Computed values

heavily Te-doped diamond (Fd-3m, doping concentration 2.8 × 10²¹ cm⁻³, 1.56% of C lattice sites), periodic array of neutral dopants, at the undoped r2SCAN lattice, site symmetry 3m, no spin-orbit coupling by TASK on r2SCAN geometries (remark: not checked against measurements; another form is close in energy, and other methods may prefer it) => calculated average in-gap impurity band energy relative to the VBM 3.58 eV, calculated minimum energy E_min of the impurity-derived gap states (vs. VBM) 3.06 eV, calculated in-gap impurity band maximum above the valence band edge 3.82 eV, occupancy of the in-gap impurity band 100 %, Te character of the in-gap impurity band 35 %, weight on the first coordination shell of Te of the impurity band (IB) within the bandgap 32 %
Si(100)-(2×1), with one Br on each dimer atom, one impact of a neutral 35 eV Ar atom, incident along the normal, aimed at a point 0.1 Å from the highest atom, which is Br, on a line that passes 0.10 Å from Br 2.1 Å above the top and 0.70 Å from Si at the top, slab at 0 K, at the moment of the greatest force on the projectile by RPBE on r2SCAN geometries (remark: not checked against measurements; one trajectory, not a mean) => PE vs. resting slab + distant projectile 24.63 eV
O_i near the a-ZrO2/a-Al2O3 interface, 1.5 Å into the amorphous Al2O3 from interface 1, bonded to 1 Al + 3 Zr at charge +2, bonded to 3 Al + 1 Zr at charge -2, Fermi level at the VBM of amorphous ZrO2, against O2 molecules by HISS (remark: one site in one model; not converged with the cell's size; not checked against measurements) => formation energy of the defect with charge q = -1 3.54 eV
solid C15H39N4SbSi3 (SMILES C[Si](C)(C)[N]1CCN2CC[N]([Si](C)(C)C)[Sb]1[N]([Si](C)(C)C)CC2), molecular crystal, space group R-3, 2 formula units per primitive cell by PBE0-D4//rev-vdW-DF2 (remark: the same calculation in rev-vdW-DF2 missed its lab check on differences between like compounds; melting and decomposition are ignored) => base-10 logarithm of the vapor pressure in Pa at 25 °C -1.8, base-10 logarithm of the vapor pressure in Pa at 100 °C 2.2, base-10 logarithm of the vapor pressure in Pa at 150 °C 4.1, base-10 logarithm of the vapor pressure in Pa at 200 °C 5.5, temperature at which the vapour pressure of the solid reaches 1 Torr 372 K
Zr adatom on free-standing 1L 1H-MoSe2 with a MoSe6 nanopore (one Mo and all six Se bonded to it absent) by r2SCAN+rVV10 (remark: not checked against measurements; the empty opening is metastable; leaving the opening costs more) => ΔE‡ for passage through the sheet from the most stable site 0.54 eV
individual Ti adatom on Au(111) at +1.5% (tensile) in-plane biaxial strain by transition-state theory on RPBE with r2SCAN+rVV10's prefactor (remark: not checked against measurements; the prefactor is assumed, and may be tenfold off; only a scale, as the barrier is under 3 kT) => rate constant k_ex(25 °C) per path for exchange with a surface atom 1.9e+11 s⁻¹, rate constant k_ex(100 °C) per path for exchange with a surface atom 3.4e+11 s⁻¹, rate constant k_ex(250 °C) per path for exchange with a surface atom 6.6e+11 s⁻¹, rate constant k_ex(400 °C) per path for exchange with a surface atom 9.6e+11 s⁻¹
Si-Ge bond breaking by HF2⁻(aq) in SiGe modeled as a Si(GeH3)(OH)2-GeH3 cluster, 4 further explicit waters, etchant at 1 mol/L, associative path by ωB97M-V/SMD//B3LYP-D4 (remark: this method missed its lab check) => electronic energy of the post-reaction complex with respect to the separated reactants -147.2 kJ/mol
sphalerite (zinc monosulfide), N-on-S substitution by DFT (r2SCAN) => unpaired-spin count for q = 0 1, unpaired-spin count for q = -1 0.0
HfSiO4 (I41/amd), Mn migration by the interstitial mechanism, path: the lowest for long-range travel along one line, charge +3 by DFT (r2SCAN) (remark: the supercell may bias an open shell's anisotropy; not checked against measurements) => strain derivative of the migration barrier for biaxial strain in the (001) plane (tensile positive) -49 meV/%, dE_m/dε (uniaxial stress ∥ [100], tensile ε > 0) -23 meV/%
reaction Hf(cyclo[CCHCHCHCH])(Cp)* → Hf(cyclo[CCHCHCHCH])* + (Cp)* on Hf/N-terminated HfN(100) by r2SCAN+rVV10//rev-vdW-DF2 (remark: this method puts whole depositions too far uphill) => ΔE_rxn (species adsorbed separately) 0.68 eV
gaseous LaCl3(py), name: trichloro(pyridine)lanthanum by binary-encounter-Bethe (BEB) theory on G0W0 levels//ωB97X-D3(BJ) (remark: not checked against measurements) => maximum of the total ionization cross section σ_ion(E) for electron collisions 28.7 Å², electron energy at the peak of the ionisation cross section 70 eV
α-gallium mononitride, Ga–Ca complex (Ga_i–Ca_Ga), charge +2, atom: N with 3 Ga at 1.87 to 1.96 Å and 1 Ca at 2.09 Å, 2.1 Å from the defect by DFT (r2SCAN) => ground-state Bader charge of N -1.64 e, N Bader charge variation ΔQ with respect to the perfect lattice -0.03 e